{"formula": "orthorhombic niobium manganese phosphide (NbMnP)", "sg": "Pnma", "xc": "r2SCAN", "frequency of the highest phonon mode [cm^-1]": 415, "average phonon wavenumber [cm^-1]": 249, "Debye temperature from the first moment of the phonon density of states [K]": 478, "widest phononic band gap [cm^-1]": 71, "energy of zero-point lattice vibrations [meV per atom]": 46.3, "constant-volume specific heat (Cv, 298 K) [J/g·K]": 0.367}